Computed values

F⁻-assisted hydrolysis of the Si–O bond in Si(OH)F₂-OSiH₃ (SiO₂ cluster model) in aqueous solution, 3 further explicit waters, etchant at 1 mol/L, associative path; B3LYP-D4/C-PCM (remark: this method missed its lab check); Gibbs energy rise at 25 °C (between the two points that set ωB97M-V's barrier) 45.9 kJ/mol
breaking of the Ge-Si bond in a cluster model of SiGe, Ge(SiH₃)(OH)₂-SiH₃, on reaction with F⁻ in the aqueous phase, 1 further explicit water, etchant at 1 mol/L, associative path; B3LYP-D4/C-PCM (remark: this method missed its lab check; with so few waters the separated reactants lie too high, so the etchant seems too reactive; ωB97M-V's barriers for Ge and SiGe are far above those from measured etch rates); Gibbs energy rise at 25 °C (between the two points that set ωB97M-V's barrier) 95.0 kJ/mol
the aqueous cleavage of the Si-O bond of Si(OH)2F-OSiH3 (a cluster model of SiO2) by HCl, 3 further explicit waters, etchant at 1 mol/L, its parts already together, direct path with no adduct; B3LYP-D4/C-PCM (remark: this method missed its lab check); Gibbs energy rise at 25 °C (between the two points that set ωB97M-V's barrier) 97.4 kJ/mol
HF-induced Ge-Ge bond breaking in GeHF₂-GeH₃ (a germanium cluster model) in water, 3 further explicit waters, etchant at 1 mol/L, associative path; B3LYP-D4/C-PCM (remark: this method missed its lab check; the vibrations don't confirm a saddle; ωB97M-V's barriers for Ge and SiGe are far above those from measured etch rates); Gibbs energy rise at 25 °C (between the two points that set ωB97M-V's barrier) 186.6 kJ/mol
the aqueous cleavage of the Si-H bond of Si(GeH3)2(SiH3)-H (a cluster model of SiGe) by water, 3 further explicit waters, in pure water, associative path; B3LYP-D4/C-PCM (remark: this method missed its lab check); Gibbs energy rise at 25 °C (between the two points that set ωB97M-V's barrier) 151.3 kJ/mol
H₂SO₄-mediated Si–N bond cleavage in the Si(NHSiH₃)₃-NH₂ cluster model of SiN_x in water, 3 further explicit waters, etchant at 1 mol/L, its parts already together, associative path; B3LYP-D4/C-PCM (remark: this method missed its lab check; ωB97M-V's Si-N barriers are far below those from measured etch rates); Gibbs energy rise at 25 °C (between the two points that set ωB97M-V's barrier) 36.7 kJ/mol
aqueous cleavage of the Si-Si bond of SiF-Si under the dimer of a nine-atom cage cut from Si(100) and capped with H (a cluster model of silicon) by F⁻, 3 further explicit waters, etchant at 1 mol/L, associative path; B3LYP-D4/C-PCM (remark: this method missed its lab check; rough, as its top isn't a saddle); Gibbs energy rise at 25 °C (between the two points that set ωB97M-V's barrier) 92.3 kJ/mol
In–O bond cleavage in In(OH)₂(H₂O)-OIn(OH)₂(H₂O) (a cluster model of In₂O₃) by HCl in aqueous solution, 3 further explicit waters, etchant at 1 mol/L, its parts already together, a path on which the metal first binds the new group; B3LYP-D4/C-PCM (remark: this method missed its lab check; the metal has fewer neighbors than in many solids, so may react far more easily than its film; the metal may hold too few waters; ωB97M-V's barriers on metals are below measured ones; forms with a further bridge, which can be much lower, were left out); Gibbs energy rise at 25 °C (between the two points that set ωB97M-V's barrier) 31.6 kJ/mol
Hf–O bond cleavage in Hf(OH)₂F-OHf(OH)₃ (a cluster model of HfO₂) by HCl in aqueous solution, 3 further explicit waters, etchant at 1 mol/L, its parts already together, a path on which the metal first binds the new group; B3LYP-D4/C-PCM (remark: this method missed its lab check; the metal has fewer neighbors than in many solids, so may react far more easily than its film; the metal may hold too few waters; ωB97M-V's barriers on metals are below measured ones; forms with a further bridge, which can be much lower, were left out); Gibbs energy rise at 25 °C (between the two points that set ωB97M-V's barrier) 47.4 kJ/mol
Ga–Sb bond cleavage in GaCl₂(H₂O)-SbH₂ (a cluster model of GaSb) by HF in aqueous solution, 3 further explicit waters, etchant at 1 mol/L, a path on which the metal first binds the new group; B3LYP-D4/C-PCM (remark: this method missed its lab check; the metal has fewer neighbors than in many solids, so may react far more easily than its film; the metal may hold too few waters; ωB97M-V's barriers on metals are below measured ones); Gibbs energy rise at 25 °C (between the two points that set ωB97M-V's barrier) 70.5 kJ/mol
aqueous cleavage of the Si-O bond of Si(OH)2-O in the ring Si(OH)2O(SiH2O)4 (a cluster model of SiO2) by acid hydrolysis with H3O⁺, 3 further explicit waters, etchant at 1 mol/L, associative path; B3LYP-D4/C-PCM (remark: this method missed its lab check; probably too high, as the hydronium must stay beside the bond); Gibbs energy rise at 25 °C (between the two points that set ωB97M-V's barrier) 93.0 kJ/mol
Si–Si bond-breaking reaction of F⁻ with SiH₂(OH)-Si(SiH₃)(GeH₃)₂, a cluster model for SiGe, in water, 3 further explicit waters, etchant at 1 mol/L, associative path; B3LYP-D4/C-PCM (remark: this method missed its lab check); Gibbs energy rise at 25 °C (between the two points that set ωB97M-V's barrier) 75.7 kJ/mol
GeH₂(SiH₃)-SiH₃ + OH⁻ + N(CH₃)₄⁺ reaction (aqueous, Ge-Si cleavage, SiGe cluster model), 3 further explicit waters, etchant at 1 mol/L, its parts already together, direct path with no adduct; B3LYP-D4/C-PCM (remark: this method missed its lab check; ωB97M-V's barriers for Ge and SiGe are far above those from measured etch rates); Gibbs energy rise at 25 °C (between the two points that set ωB97M-V's barrier) 116.8 kJ/mol
Si–Si oxidation by HO₂⁻(aq) in silicon modeled as the SiH₂(OH)-Si(OH)₃ cluster, 3 further explicit waters, etchant at 1 mol/L, multistep oxidation; B3LYP-D4/C-PCM (remark: this method missed its lab check); Gibbs energy rise at 25 °C (between the two points that set ωB97M-V's barrier) 48.3 kJ/mol
the aqueous cleavage of the Ga-O bond of Ga(OH)2(H2O)-OGa(OH)2(H2O) (a cluster model of Ga2O3) by HF with H3O⁺, 3 further explicit waters, etchant at 1 mol/L, its parts already together, a path on which the metal first binds the new group; B3LYP-D4/C-PCM (remark: this method missed its lab check; the metal has fewer neighbors than in many solids, so may react far more easily than its film; the metal may hold too few waters; ωB97M-V's barriers on metals are below measured ones; forms with a further bridge, which can be much lower, were left out); Gibbs energy rise at 25 °C (between the two points that set ωB97M-V's barrier) 43.7 kJ/mol
aqueous cleavage of the Si-C bond of Si(OH)3-CH2SiH3 (a cluster model of SiC or SiCO) by two HF, 3 further explicit waters, etchant at 1 mol/L, its parts already together, associative path; B3LYP-D4/C-PCM (remark: this method missed its lab check); Gibbs energy rise at 25 °C (between the two points that set ωB97M-V's barrier) 188.4 kJ/mol
attack of HF₂⁻ in water that cleaves the Si–N bond at the SiF-NH corner of a Si₄(NH)₆ cage (a model of silicon nitride with the other corners H-capped), 3 further explicit waters, etchant at 1 mol/L, associative path; B3LYP-D4/C-PCM (remark: this method missed its lab check; ωB97M-V's Si-N barriers are far below those from measured etch rates); Gibbs energy rise at 25 °C (between the two points that set ωB97M-V's barrier) 34.9 kJ/mol
reaction in water of the HF₂⁻ anion with the silicon nitride model compound Si(OH)₃-NHSiH₃ to break the Si–N bond, 3 further explicit waters, etchant at 1 mol/L, associative path; B3LYP-D4/C-PCM (remark: this method missed its lab check; ωB97M-V's Si-N barriers are far below those from measured etch rates); Gibbs energy rise at 25 °C (between the two points that set ωB97M-V's barrier) 65.1 kJ/mol
cleavage of the Si–Ge bond by aqueous HF₂⁻ in the Si(GeH₃)(OH)₂-GeH₃ cluster model of SiGe, no further explicit waters, etchant at 1 mol/L, associative path; B3LYP-D4/C-PCM (remark: this method missed its lab check; with so few waters the separated reactants lie too high, so the etchant seems too reactive; ωB97M-V's barriers for Ge and SiGe are far above those from measured etch rates); Gibbs energy rise at 25 °C (between the two points that set ωB97M-V's barrier) 47.7 kJ/mol
In–N bond cleavage in In(OH)₂(H₂O)-NH₂ (a cluster model of InN) by HF in aqueous solution, 3 further explicit waters, etchant at 1 mol/L, a path on which the metal first binds the new group; B3LYP-D4/C-PCM (remark: this method missed its lab check; the metal has fewer neighbors than in many solids, so may react far more easily than its film; the metal may hold too few waters; ωB97M-V's barriers on metals are below measured ones); Gibbs energy rise at 25 °C (between the two points that set ωB97M-V's barrier) 51.2 kJ/mol
aqueous cleavage of the Si-Si bond of SiH2(OH)-SiH2CH3 (a cluster model of carbon-doped silicon) by water, 3 further explicit waters, in pure water, direct path with no adduct; B3LYP-D4/C-PCM (remark: this method missed its lab check); Gibbs energy rise at 25 °C (between the two points that set ωB97M-V's barrier) 142.3 kJ/mol
aqueous reaction Si(NHSiH₃)₂(OH)-OSiH₃ + H₃O⁺ (acid hydrolysis of the Si-O bond, silicon oxynitride cluster model), 3 further explicit waters, etchant at 1 mol/L, associative path; B3LYP-D4/C-PCM (remark: this method missed its lab check); Gibbs energy rise at 25 °C (between the two points that set ωB97M-V's barrier) 70.7 kJ/mol
cleavage of the Y–O bond by aqueous HF₂⁻ in the YF₂(H₂O)-OY(OH)₂(H₂O) cluster model of Y₂O₃, 3 further explicit waters, etchant at 1 mol/L, a path on which the metal first binds the new group; B3LYP-D4/C-PCM (remark: this method missed its lab check; rough, as its top isn't a saddle; the metal has fewer neighbors than in many solids, so may react far more easily than its film; the metal may hold too few waters; ωB97M-V's barriers on metals are below measured ones; forms with a further bridge, which can be much lower, were left out); Gibbs energy rise at 25 °C (between the two points that set ωB97M-V's barrier) 30.1 kJ/mol
Si–O bond-breaking step in the wet etching of SiO₂ (modeled by the SiF₃-OSiH₃ cluster) by aqueous HF with acetic acid, 3 further explicit waters, etchant at 1 mol/L, its parts already together, associative path; B3LYP-D4/C-PCM (remark: this method missed its lab check); Gibbs energy rise at 25 °C (between the two points that set ωB97M-V's barrier) 28.7 kJ/mol
the aqueous oxidation of the Si-P bond of SiH2(OH)-PH2 (a cluster model of phosphorus-doped silicon) by peracetic acid, 3 further explicit waters, etchant at 1 mol/L, multistep oxidation; B3LYP-D4/C-PCM (remark: this method missed its lab check; B3LYP-D4 and ωB97M-V disagree, so the saddle may be misplaced); Gibbs energy rise at 25 °C (between the two points that set ωB97M-V's barrier) 58.4 kJ/mol
Ti-O bond breaking by HF(aq) plus H₃O⁺(aq) in TiO₂ modeled as a Ti(OH)₂F-OTi(OH)₃ cluster, 3 further explicit waters, etchant at 1 mol/L, its parts already together, a path on which the metal first binds the new group; B3LYP-D4/C-PCM (remark: this method missed its lab check; the metal has fewer neighbors than in many solids, so may react far more easily than its film; the metal may hold too few waters; ωB97M-V's barriers on metals are below measured ones; forms with a further bridge, which can be much lower, were left out); Gibbs energy rise at 25 °C (between the two points that set ωB97M-V's barrier) 51.6 kJ/mol
aqueous-phase scission of the Si-C linkage by HF in the SiF₃-CH₃ cluster representing a low-κ SiCOH dielectric, 3 further explicit waters, etchant at 1 mol/L, associative path; B3LYP-D4/C-PCM (remark: this method missed its lab check); Gibbs energy rise at 25 °C (between the two points that set ωB97M-V's barrier) 154.4 kJ/mol
aqueous reaction of water with the Y₂O₃ model cluster Y(OH)F(H₂O)-OY(OH)₂(H₂O) that breaks the Y–O bond, 3 further explicit waters, in pure water, hydrolysis; B3LYP-D4/C-PCM (remark: this method missed its lab check; the metal has fewer neighbors than in many solids, so may react far more easily than its film; the metal may hold too few waters; ωB97M-V's barriers on metals are below measured ones; forms with a further bridge, which can be much lower, were left out); Gibbs energy rise at 25 °C (between the two points that set ωB97M-V's barrier) 41.1 kJ/mol
reaction in water of the NH₂O⁻ anion with the silicon nitride model compound Si(NH₂)₃-N(SiH₃)₂ to break the Si–N bond, 3 further explicit waters, etchant at 1 mol/L, associative path; B3LYP-D4/C-PCM (remark: this method missed its lab check; ωB97M-V's Si-N barriers are far below those from measured etch rates); Gibbs energy rise at 25 °C (between the two points that set ωB97M-V's barrier) 90.6 kJ/mol
aqueous cleavage of the Si-O bond of Si(C(CH3)3)(OH)2-OSiH3 (a cluster model of a low-k film or a silane's monolayer) by OH⁻, 3 further explicit waters, etchant at 1 mol/L, associative path; B3LYP-D4/C-PCM (remark: this method missed its lab check); Gibbs energy rise at 25 °C (between the two points that set ωB97M-V's barrier) 86.6 kJ/mol
Ge–Si bond cleavage in Ge(SiH₃)₂(OH)-SiH₃ (a cluster model of SiGe) by HF in aqueous solution, 3 further explicit waters, etchant at 1 mol/L, direct path with no adduct; B3LYP-D4/C-PCM (remark: this method missed its lab check; ωB97M-V's barriers for Ge and SiGe are far above those from measured etch rates); Gibbs energy rise at 25 °C (between the two points that set ωB97M-V's barrier) 163.6 kJ/mol
the aqueous cleavage of the Si-H bond of Si(SiH3)2F-H (a cluster model of silicon) by water, 3 further explicit waters, in pure water, associative path; B3LYP-D4/C-PCM (remark: this method missed its lab check); Gibbs energy rise at 25 °C (between the two points that set ωB97M-V's barrier) 81.9 kJ/mol